Computed values

We ran LAK on r2SCAN geometries on an O atom (neighbours Ga at 1.84 Å (which has 4 O), Ga at 1.92 Å (5 O), Ga at 1.93 Å (3 O); 2.7 Å from the defect) at an O vacancy (charge +1; the missing O was bonded to 3 Ga; nearest metals Ga at 1.9 Å, Ga at 2.3 Å, Ga at 2.5 Å, Ga at 2.7 Å and Ga at 2.9 Å) in amorphous Ga2O3 (remark: a learned potential made the glass; the structure isn't a minimum in HSE06; this form is never the stable one in HSE06) and found that its net s spin on the atom (in its PAW sphere) is 0.013 electrons and its net p spin on the atom (in its PAW sphere) is 0.055 electrons.

When an In atom (neighbours O at 2.11, 2.14, 2.16, 2.21, 2.27 and 2.29 Å; nearest metal Zn at 2.85 Å; 3.87 Å from the defect) at interstitial H (charge 0; as H on metal; nearest metals Zn at 1.7 Å, Zn at 2.3 Å, In at 2.7 Å, Ga at 2.7 Å and Zn at 3.0 Å) in amorphous indium gallium zinc oxide with an atomic ratio of In:Ga:Zn = 1:1:2 is calculated with r²SCAN (remark: a learned potential made the glass; this form is never the stable one in HSE06), the net s spin on the atom (in its PAW sphere) is -0.001 electrons, the net p spin on the atom (in its PAW sphere) is -0.001 electrons and the net d spin on the atom (in its PAW sphere) is 0.001 electrons.

We ran HSE06 on r2SCAN geometries on an O atom (neighbours In at 2.05 Å (which has 3 O), In at 2.14 Å (5 O), In at 2.18 Å (6 O); 3.24 Å from the defect) at an O vacancy (charge +1; the missing O was bonded to 2 In and 2 Zn; nearest metals In at 1.9 Å, Zn at 2.1 Å, In at 2.4 Å, Zn at 2.5 Å and Zn at 3.5 Å) in amorphous indium gallium zinc oxide with an atomic ratio of In:Ga:Zn = 2:1:3 (remark: a learned potential made the glass; this form is never the stable one in HSE06) and found that its net s spin on the atom (in its PAW sphere) is 0.005 electrons and its net p spin on the atom (in its PAW sphere) is 0.056 electrons.

We ran HSE06 on r2SCAN geometries on an In atom (neighbours O at 2.11, 2.11, 2.17, 2.17 and 2.24 Å; nearest metal In at 3.09 Å; 2.2 Å from the defect) at an O vacancy (charge +1; the missing O was bonded to 4 In; nearest metals In at 2.0 Å, In at 2.2 Å, In at 2.3 Å, In at 3.0 Å and Ga at 3.2 Å) in amorphous In-Ga-O with In:Ga = 3:1 (remark: a learned potential made the glass; it may ionize in a larger cell; this form is never the stable one in HSE06) and found that its net s spin on the atom (in its PAW sphere) is 0.015 electrons, its net p spin on the atom (in its PAW sphere) is 0.009 electrons and its net d spin on the atom (in its PAW sphere) is 0.005 electrons.

When an O atom (neighbours Ga at 1.85 Å (which has 4 O), Zn at 1.90 Å (4 O), Zn at 1.94 Å (4 O); 2.35 Å from the defect) at interstitial H (charge 0; as H on metal; nearest metals Zn at 1.8 Å, Zn at 1.8 Å, In at 2.7 Å, Ga at 2.9 Å and In at 3.1 Å) in reduced-density amorphous InGaZnO$_4$ (ρ = 4.75 g cm⁻³) is calculated with r²SCAN (remark: a learned potential made the glass; the structure isn't a minimum in HSE06; this form is never the stable one in HSE06), the net s spin on the atom (in its PAW sphere) is 0.006 electrons and the net p spin on the atom (in its PAW sphere) is 0.103 electrons.

We ran HSE06 on r2SCAN geometries on an O atom (neighbours Zn at 1.91 Å (which has 4 O), Zn at 1.99 Å (4 O), Zn at 2.08 Å (4 O), In at 2.27 Å (6 O); 2.49 Å from the defect) at an O vacancy holding two H (charge +1; as two H on metals; the missing O was bonded to 1 In and 3 Zn; nearest metals Zn at 2.0 Å, Zn at 2.1 Å, In at 2.2 Å, Zn at 2.8 Å and Zn at 3.3 Å) in amorphous In-Ga-Zn oxide (In:Ga:Zn = 3:1:1) (remark: a learned potential made the glass; the structure isn't a minimum in HSE06; this form is never the stable one in HSE06) and found that its net s spin on the atom (in its PAW sphere) is 0.003 electrons and its net p spin on the atom (in its PAW sphere) is 0.133 electrons.

We ran HSE06 on r2SCAN geometries on a Ga atom (neighbours O at 1.84, 1.86 and 1.90 Å; nearest metal Zn at 2.68 Å; 3.86 Å from the defect) with the most spin in its sphere at an O vacancy holding one H (charge 0; as H on metal; the missing O was bonded to 1 Ga and 3 Zn; nearest metals Ga at 1.8 Å, Zn at 2.0 Å, Zn at 2.0 Å, Zn at 2.6 Å and In at 3.3 Å) in amorphous indium gallium zinc oxide with an atomic ratio of In:Ga:Zn = 1:3:6 (remark: a learned potential made the glass; this form is never the stable one in HSE06) and found that its net s spin on the atom (in its PAW sphere) is 0.117 electrons, its net p spin on the atom (in its PAW sphere) is 0.116 electrons and its net d spin on the atom (in its PAW sphere) is 0.011 electrons.

When a Ga atom (neighbours O at 1.86, 1.95, 2.00, 2.05, 2.08 and 2.10 Å; nearest metal Zn at 2.82 Å; 4.76 Å from the defect) at an O vacancy (charge +1; the missing O was bonded to 1 In and 2 Ga; nearest metals Ga at 1.8 Å, Ga at 2.0 Å, In at 3.1 Å, Ga at 3.2 Å and Zn at 3.3 Å) in amorphous indium gallium zinc oxide with an atomic ratio of In:Ga:Zn = 1:4:1 is calculated with HSE06 on r2SCAN geometries (remark: a learned potential made the glass; this form is never the stable one in HSE06), the net s spin on the atom (in its PAW sphere) is 0.004 electrons, the net p spin on the atom (in its PAW sphere) is 0.003 electrons and the net d spin on the atom (in its PAW sphere) is 0.001 electrons.

We ran r²SCAN on an O atom (neighbours Ga at 1.83 Å (which has 3 O), In at 2.15 Å (5 O), In at 2.20 Å (6 O); 2.89 Å from the defect) at an O vacancy (charge +1; the missing O was bonded to 3 Ga; nearest metals Ga at 1.9 Å, Ga at 2.2 Å, Ga at 2.2 Å, Ga at 3.3 Å and In at 3.3 Å) in amorphous In-Ga-O with In:Ga = 1:1 (remark: a learned potential made the glass; it may ionize in a larger cell; this form is never the stable one in HSE06) and found that its net s spin on the atom (in its PAW sphere) is 0.006 electrons and its net p spin on the atom (in its PAW sphere) is 0.037 electrons.

When an O atom (neighbours Ga at 1.84 Å (which has 3 O), Zn at 2.11 Å (5 O), In at 2.17 Å (5 O), In at 2.35 Å (5 O); 2.35 Å from the defect) at an O vacancy (charge +1; the missing O was bonded to 1 In, 2 Ga and 1 Zn; nearest metals Ga at 1.9 Å, Zn at 2.0 Å, In at 2.3 Å, Ga at 2.5 Å and Ga at 3.1 Å) in amorphous indium gallium zinc oxide with an atomic ratio of In:Ga:Zn = 1:2:1 is calculated with r²SCAN (remark: a learned potential made the glass; this form is never the stable one in HSE06), the net s spin on the atom (in its PAW sphere) is 0.007 electrons and the net p spin on the atom (in its PAW sphere) is 0.072 electrons.

When an In atom (neighbours O at 2.11, 2.12, 2.17, 2.20 and 2.21 Å; nearest metal Ga at 3.10 Å; 4.76 Å from the defect) at an O vacancy holding one H (charge 0; as H on metal; the missing O was bonded to 1 In, 1 Ga and 1 Zn; nearest metals Zn at 2.0 Å, Ga at 2.2 Å, In at 2.2 Å, Ga at 3.0 Å and Zn at 3.5 Å) in amorphous indium gallium zinc oxide with an atomic ratio of In:Ga:Zn = 2:1:1 is calculated with LAK on r2SCAN geometries (remark: a learned potential made the glass; the structure isn't a minimum in HSE06; it may ionize in a larger cell; this form is never the stable one in HSE06), the net s spin on the atom (in its PAW sphere) is 0.003 electrons, the net p spin on the atom (in its PAW sphere) is 0.005 electrons and the net d spin on the atom (in its PAW sphere) is 0.006 electrons.

When a Ga atom (neighbours O at 1.87, 1.95 and 1.97 Å; H at 1.77 Å; nearest metal Zn at 2.71 Å; 1.63 Å from the defect) with the most spin in its sphere at an O vacancy holding one H (charge 0; as H on metal; the missing O was bonded to 1 Ga and 3 Zn; nearest metals Ga at 1.6 Å, Zn at 2.0 Å, Zn at 2.1 Å, Zn at 2.8 Å and Ga at 3.2 Å) in amorphous Ga-Zn-O with Ga:Zn = 1:5 is calculated with HSE06 on r2SCAN geometries (remark: a learned potential made the glass; this form is never the stable one in HSE06), the net s spin on the atom (in its PAW sphere) is 0.068 electrons, the net p spin on the atom (in its PAW sphere) is 0.076 electrons and the net d spin on the atom (in its PAW sphere) is 0.014 electrons.

When an O atom (neighbours Ga at 1.81 Å (which has 3 O), Ga at 1.88 Å (4 O), Ga at 1.97 Å (5 O); 1.94 Å from the defect) at an O vacancy (charge +1; the missing O was bonded to 3 Ga; nearest metals Ga at 1.7 Å, Ga at 1.7 Å, Ga at 1.9 Å, Ga at 3.2 Å and Zn at 3.3 Å) in amorphous Ga-Zn-O with Ga:Zn = 5:1 is calculated with HSE06 on r2SCAN geometries (remark: a learned potential made the glass; this form is never the stable one in HSE06), the net s spin on the atom (in its PAW sphere) is 0.005 electrons and the net p spin on the atom (in its PAW sphere) is 0.076 electrons.

We ran r²SCAN on an O atom (neighbours Zn at 1.90 Å (which has 3 O), Zn at 2.00 Å (4 O), In at 2.05 Å (4 O); 2.77 Å from the defect) at an O vacancy holding one H (charge 0; as H on metal; the missing O was bonded to 1 In and 3 Zn; nearest metals Zn at 1.9 Å, Zn at 2.0 Å, In at 2.2 Å, Zn at 2.2 Å and Zn at 3.1 Å) in amorphous In-Ga-Zn oxide (In:Ga:Zn = 5:1:6) (remark: a learned potential made the glass; it may ionize in a larger cell; this form is never the stable one in HSE06) and found that its net s spin on the atom (in its PAW sphere) is 0.006 electrons and its net p spin on the atom (in its PAW sphere) is 0.017 electrons.

We ran HSE06 on r2SCAN geometries on a Ga atom (neighbours O at 1.78, 1.84 and 1.88 Å; nearest metal Ga at 2.61 Å; 2.3 Å from the defect) at an O vacancy holding one H (charge 0; as H on metal; the missing O was bonded to 3 Ga; nearest metals Ga at 1.8 Å, Ga at 1.9 Å, Ga at 2.3 Å, Zn at 3.1 Å and Zn at 3.2 Å) in amorphous Ga-Zn-O with Ga:Zn = 1:1 (remark: a learned potential made the glass; this form is never the stable one in HSE06) and found that its net s spin on the atom (in its PAW sphere) is 0.038 electrons, its net p spin on the atom (in its PAW sphere) is 0.074 electrons and its net d spin on the atom (in its PAW sphere) is 0.022 electrons.

When an In atom (neighbours O at 2.05, 2.11, 2.15, 2.23, 2.30 and 2.62 Å; nearest metal Ga at 3.18 Å; 4.9 Å from the defect) at an O vacancy (charge +1; the missing O was bonded to 3 In and 1 Zn; nearest metals In at 2.2 Å, In at 2.3 Å, Zn at 2.6 Å, In at 2.6 Å and Ga at 3.3 Å) in amorphous indium gallium zinc oxide with an atomic ratio of In:Ga:Zn = 4:1:1 is calculated with HSE06 on r2SCAN geometries (remark: a learned potential made the glass; it may ionize in a larger cell; this form is never the stable one in HSE06), the net s spin on the atom (in its PAW sphere) is 0.004 electrons, the net p spin on the atom (in its PAW sphere) is 0.001 electrons and the net d spin on the atom (in its PAW sphere) is 0.000 electrons.

We ran LAK on r2SCAN geometries on an H atom (neighbours Ga at 1.62 Å (which has 3 O), Ga at 1.75 Å (4 O); nearest O at 2.53 and 2.58 Å) at an O vacancy holding one H (charge 0; as H on metal; the missing O was bonded to 2 Ga and 1 Zn; nearest metals Ga at 1.6 Å, Ga at 1.8 Å, Zn at 2.1 Å, Ga at 3.2 Å and Ga at 3.3 Å) in amorphous Ga-Zn-O with Ga:Zn = 2:1 (remark: a learned potential made the glass; this form is never the stable one in HSE06) and found that its net s spin on the atom (in its PAW sphere) is 0.000 electrons.

When a Zn atom (neighbours O at 1.96, 1.98, 1.98 and 2.04 Å; H at 1.71 Å; nearest metal Zn at 2.71 Å; 1.71 Å from the defect) at interstitial H (charge 0; as H on metal; nearest metals Zn at 1.7 Å, In at 2.1 Å, Zn at 2.4 Å, Zn at 2.9 Å and In at 3.0 Å) in amorphous In-Zn-O with In:Zn = 1:1 is calculated with HSE06 on r2SCAN geometries (remark: a learned potential made the glass; the structure isn't a minimum in HSE06; this form is never the stable one in HSE06), the net s spin on the atom (in its PAW sphere) is -0.013 electrons, the net p spin on the atom (in its PAW sphere) is -0.004 electrons and the net d spin on the atom (in its PAW sphere) is 0.076 electrons.

We ran HSE06 on r2SCAN geometries on an In atom (neighbours O at 2.09, 2.17, 2.18, 2.19, 2.23 and 2.25 Å; nearest metal Zn at 3.02 Å; 5.12 Å from the defect) at an O vacancy (charge +1; the missing O was bonded to 2 Ga and 1 Zn; nearest metals Ga at 1.6 Å, Zn at 2.2 Å, Ga at 2.7 Å, Zn at 2.9 Å and Ga at 3.4 Å) in amorphous In-Ga-Zn oxide (In:Ga:Zn = 2:1:2) (remark: a learned potential made the glass; this form is never the stable one in HSE06) and found that its net s spin on the atom (in its PAW sphere) is 0.001 electrons, its net p spin on the atom (in its PAW sphere) is 0.001 electrons and its net d spin on the atom (in its PAW sphere) is 0.000 electrons.

When a Zn atom (neighbours O at 2.06, 2.07, 2.07, 2.11 and 2.23 Å; nearest metal Zn at 2.81 Å; 4.23 Å from the defect) at an O vacancy (charge +1; the missing O was bonded to 3 In; nearest metals In at 2.0 Å, In at 2.0 Å, In at 2.2 Å, Zn at 3.2 Å and Zn at 3.2 Å) in amorphous In-Zn-O with In:Zn = 1:5 is calculated with r²SCAN (remark: a learned potential made the glass; it may ionize in a larger cell; this form is never the stable one in HSE06), the net s spin on the atom (in its PAW sphere) is 0.002 electrons, the net p spin on the atom (in its PAW sphere) is 0.002 electrons and the net d spin on the atom (in its PAW sphere) is 0.002 electrons.

We ran r²SCAN on a Zn atom (neighbours O at 2.00, 2.02, 2.16, 2.25 and 2.25 Å; H at 1.77 Å; nearest metal Zn at 2.88 Å; 1.77 Å from the defect) at an O vacancy holding two H (charge +1; as two H on metals; the missing O was bonded to 2 In and 2 Zn; nearest metals Zn at 1.9 Å, In at 2.1 Å, In at 2.3 Å, Zn at 3.0 Å and Zn at 3.4 Å) in amorphous In-Zn-O with In:Zn = 1:2 (remark: a learned potential made the glass; this form is never the stable one in HSE06) and found that its net s spin on the atom (in its PAW sphere) is -0.004 electrons, its net p spin on the atom (in its PAW sphere) is 0.003 electrons and its net d spin on the atom (in its PAW sphere) is 0.061 electrons.

We ran HSE06 on r2SCAN geometries on an In atom (neighbours O at 2.05, 2.10, 2.14, 2.14 and 2.29 Å; nearest metal Ga at 2.95 Å; 4.74 Å from the defect) at an O vacancy (charge +1; the missing O was bonded to 1 In, 1 Ga and 2 Zn; nearest metals Ga at 1.7 Å, Zn at 2.1 Å, Zn at 2.2 Å, In at 2.4 Å and Zn at 3.5 Å) in amorphous indium gallium zinc oxide with an atomic ratio of In:Ga:Zn = 4:2:3 (remark: a learned potential made the glass; this form is never the stable one in HSE06) and found that its net s spin on the atom (in its PAW sphere) is 0.004 electrons, its net p spin on the atom (in its PAW sphere) is 0.002 electrons and its net d spin on the atom (in its PAW sphere) is 0.000 electrons.

When an In atom (neighbours O at 2.11, 2.14, 2.15, 2.21 and 2.48 Å; nearest metal Zn at 3.04 Å; 2.09 Å from the defect) at an O vacancy (charge +1; the missing O was bonded to 3 In and 1 Zn; nearest metals Zn at 1.8 Å, In at 2.1 Å, In at 2.2 Å, In at 2.8 Å and Zn at 3.0 Å) in amorphous In-Ga-Zn oxide (In:Ga:Zn = 5:1:3) is calculated with LAK on r2SCAN geometries (remark: a learned potential made the glass; it may ionize in a larger cell; this form is never the stable one in HSE06), the net s spin on the atom (in its PAW sphere) is 0.052 electrons, the net p spin on the atom (in its PAW sphere) is 0.033 electrons and the net d spin on the atom (in its PAW sphere) is 0.008 electrons.

We ran r²SCAN on an In atom (neighbours O at 2.07, 2.12, 2.16, 2.26, 2.29 and 2.52 Å; nearest metal Ga at 2.90 Å; 4.47 Å from the defect) at an O vacancy (charge +1; the missing O was bonded to 3 Ga; nearest metals Ga at 1.6 Å, Ga at 1.8 Å, Ga at 2.1 Å, Ga at 3.2 Å and Ga at 3.9 Å) in amorphous In-Ga-O with In:Ga = 1:5 (remark: a learned potential made the glass; this form is never the stable one in HSE06) and found that its net s spin on the atom (in its PAW sphere) is 0.001 electrons, its net p spin on the atom (in its PAW sphere) is 0.001 electrons and its net d spin on the atom (in its PAW sphere) is 0.001 electrons.